Simulation summary

* reduced-density amorphous SiO₂, one CH4 molecule: r2SCAN+rVV10 (remark: not checked against measurements; the glass is a bond-switching model) median percolation barrier for permeation through 5 glass cells, each measured from the free gas 0.09 eV, E_top − E_gas for permeation, ZPE included (highest point of the easiest path through the glass above the free-gas level, 5-cell median) 0.16 eV, diffusion energy barrier ΔE_diff (top of the easiest pathway through the glass, with the lowest-energy site as zero), median value for 5 cells 0.43 eV, E_top − E_site for diffusion, ZPE included (highest point of the easiest path through the glass above the lowest-energy site, 5-cell median) 0.47 eV